| formula | system | method | remark | result |
|---|---|---|---|---|
| dried amorphous SiO2 surface exposing strained Si sites (free OH density 1.4 nm⁻²) | reaction Ru(tmm)(CO)3 → Ru(tmm)(CO)2* + CO (Ru(tmm)(CO)3 = tricarbonyl(trimethylenemethane)ruthenium), surface cell area 1.45 nm² | r2SCAN+rVV10 | not checked against measurements; one patch of a glass that a learned potential made; the slab has a lower form | ΔE_rxn (separated reactants → adsorbed products) 0.76 eV; ΔE, separated reactants → separated products 0.91 eV; gaseous product desorption energy 0.16 eV |
| β-Si3N4(0001) with 6.0 NH2 and 6.0 NH per nm² | reaction N-H* + N-SiH3* → (N)2SiH2* + H2 (later ligand exchange; following N-H* + SiH3(NiPr2) → N-SiH3* + HNiPr2; the grafted Si is bonded to one NH of the surface), 1.50 nm² cell | r2SCAN+rVV10 | not checked against measurements | reaction energy with products at infinite separation 0.06 eV; surface reaction energy excluding product desorption 0.00 eV; ΔE_des of the gaseous product 0.06 eV |
| CH3CCH2(ads) → CH3CCH(ads) + H(ads) on Si-terminated C54-phase TiSi2(111) | - | r2SCAN+rVV10//rev-vdW-DF2 | not checked against measurements | reaction energy for separately adsorbed reactants and products -0.03 eV |
| surface reaction cyclo[CH2CHCHCHCHCHCHCH](ads) → cyclo[CCHCH2CHCHCHCHCH](ads) + H(ads) on Cu(111) | - | RPBE//rev-vdW-DF2 | not checked against measurements | reaction energy for separately adsorbed reactants and products 0.90 eV |
| surface reaction cyclo[C(CH)CHCHCHCH](ads) → cyclo[C(C)CHCHCHCH](ads) + H(ads) on Ru(0001) | - | RPBE//rev-vdW-DF2 | not checked against measurements | reaction energy for separately adsorbed reactants and products -0.23 eV |
| fluorinated α-Al2O3(0001) with 15.3 F/nm² | ligand transfer F* + Al(CH3)3 → CH3* + AlF(CH3)2, which hands CH3 to a top Al atom (originally bonded to 3 O and 3 F), 1.37 nm² supercell | HSE06-D3(BJ)//r2SCAN+rVV10 | not checked against measurements; a surface atom is also pulled from its site; the product has a lower form | E_rxn, isolated reactants to isolated products 2.09 eV; energy change on desorption of the gaseous product 1.79 eV |
| bare Rh(111) | reaction Me* + H* → CH4 (ligand's removal by adsorbed hydrogen; following CH4 → Me* + H*), 0.99 nm² cell | rev-vdW-DF2//r2SCAN+rVV10 | not checked against measurements; its electronic state is in doubt; r2SCAN+rVV10's magnetism here may be an artefact; the reference surface isn't in its lowest form | reaction energy with products at infinite separation 0.06 eV; surface reaction energy excluding product desorption -0.07 eV; ΔE_des of the gaseous product 0.13 eV |
| reaction (Cp)* → cyclo[CCHCHCHCH]* + H* on Ni/Si-terminated NiSi(010) (axes b < a < c) | - | rev-vdW-DF2 | not checked against measurements | reaction energy for separately adsorbed reactants and products 0.31 eV |